The (1 0 0) surface plane of Co$_{2}$CuZr$_{2}$ (space group P4/mbm) (d$_{slab}$ = 13.2 Å) was studied in r2SCAN+rVV10, where its surface energy equals 2.3 J/m2.

Mo on the Ti site (Mo$_{\mathrm{Ti}}$) in AlSnTi$_{2}$ (space group P4/mmm) (1 out of 16) was studied in OFR2, where its density of states within about 0.4 eV of the Fermi level equals 0.713 states/eV per atom.

Within r2SCAN, Au on the Y site (Au$_{\mathrm{Y}}$) in rock salt yttrium(III) nitride (space group Fm$\bar{3}$m) (1 out of 16) is found to have a substitution energy of 7.4 eV.

Ag$_{4}$Sr$_{9}$YZn$_{2}$ (space group P1) (dopants close together) was studied in HSE06, where its density of states within about 0.4 eV of the Fermi level equals 0.698 states/eV per atom.

Within r2SCAN, the (010) surface of ZrCuSn (space group Pnma) (6.5 Å film) is found to have a work function of 4.2 eV.

Within PET-MAD-S 1.6 (machine-learned potential), the (11-20) surface of HfAgZn (space group P-6m2) (9.0 Å film) is found to have a surface energy of 1.7 J/m2.

Within PBEsol, a (001)-oriented slab of CrRh$_{2}$ (about 11 Å thick, with molybdenum in place of the outermost chromium) is found to have a work function of 5.0 eV.

Within AM05, a neutral Mo vacancy (site 1 of 3) in TaMo2N3 (space group P-31m) (36-atom cell) (remark: doubtful: the average over energy may be far from the value at the Fermi level itself, and can even change the other way) is found to have a density of states within about 0.4 eV of the Fermi level of 0.362 states/eV per atom.